Simulation summary

| Formula | Symmetry | Method | Result | measured |
|---|---|---|---|---|
| Fe₇Ga | #139 | DFT (r2SCAN) | theoretical density 8.05 g/cm3; signed distance to the hull of all other phases (positive above) 3 meV atom⁻¹; cohesive energy per atom 4.50 eV atom⁻¹; density of states at the Fermi energy 0.53 per eV per atom | - |
| Cd3In2S6 | Cm | r2SCAN+rVV10 | theoretical density 4.48 g/cm3; signed distance to the hull of all other phases (positive above) 63 meV atom⁻¹; cohesive energy per atom 3.27 eV atom⁻¹ | - |
| Al₁₂Re | #204 | DFT (r2SCAN) | theoretical density 4.04 g/cm3; signed distance to the hull of all other phases (positive above) -23 meV atom⁻¹; cohesive energy per atom 4.03 eV atom⁻¹; density of states at the Fermi energy 0.19 per eV per atom | density = 3.97 g/cm³ (X-ray) |
| Ge₂Sc₂Zn | #127 | DFT (r2SCAN) | theoretical density 5.51 g/cm3; signed distance to the hull of all other phases (positive above) 19 meV atom⁻¹; cohesive energy per atom 4.17 eV atom⁻¹; density of states at the Fermi energy 0.33 per eV per atom | - |
| AsNiRh | #129 | DFT (r2SCAN) | theoretical density 10.01 g/cm3; signed distance to the hull of all other phases (positive above) -40 meV atom⁻¹; cohesive energy per atom 4.75 eV atom⁻¹; density of states at the Fermi energy 0.14 per eV per atom | density = 10.09 g/cm³ (zaccariniite, Cu2Sb type, synthetic, directly measured) |
| CuInMg₂S₄ | #121 | r2SCAN+rVV10 | theoretical density 3.40 g/cm3; signed distance to the hull of all other phases (positive above) 44 meV atom⁻¹; cohesive energy per atom 3.96 eV atom⁻¹ | - |
| CdIrY₄ | #216 | DFT (r2SCAN) | theoretical density 6.91 g/cm3; signed distance to the hull of all other phases (positive above) -10 meV atom⁻¹; cohesive energy per atom 4.66 eV atom⁻¹; density of states at the Fermi energy 0.84 per eV per atom | - |
| Ga₃LaO₇Sr | #35 | DFT (r2SCAN) | theoretical density 5.26 g/cm3; signed distance to the hull of all other phases (positive above) -13 meV atom⁻¹; cohesive energy per atom 5.53 eV atom⁻¹ | Ga3LaO7Sr (P-421m): density = 5.25 g/cm³ (single crystal, 298 K, approximate, pink Er-doped crystal, specific gravity) |
| FeO₄SmSr | #107 | hybrid DFT (HSE06) | theoretical density 6.54 g/cm3; signed distance to the hull of all other phases (positive above) 52 meV atom⁻¹ | - |
| DyIn₂LaO₆ | #31 | r2SCAN+rVV10 | theoretical density 7.79 g/cm3; signed distance to the hull of all other phases (positive above) 18 meV atom⁻¹ | - |
| O₈V₃Zn | #45 | r2SCAN+U | theoretical density 3.89 g/cm3; signed distance to the hull of all other phases (positive above) -1 meV atom⁻¹ | - |
| In4BiSb3 | P-43m | r2SCAN+rVV10 | theoretical density 6.05 g/cm3; signed distance to the hull of all other phases (positive above) 2 meV atom⁻¹; cohesive energy per atom 2.85 eV atom⁻¹; density of states at the Fermi energy 0.00 per eV per atom | - |